Compound, Symmetry, Theory, Result
NaSrSb, F4̄3m, the relaxation of a second structure type (r²SCAN), "ΔEg (DFT, original → ZrBeSi-type structure) -1.37 eV; volume difference of the ZrBeSi-type polymorph relative to the original structure -15.6 %"
Sc₃HfH₈, Pm3̄m, r²SCAN, theoretical band-gap energy 0.00 eV
Li₂HfO₃, C2/c, r²SCAN, modulus of rigidity 69 GPa; Young modulus 173 GPa
MgVN₂, P2/c, r²SCAN, mean atomic volume 9.4 Å^3/atom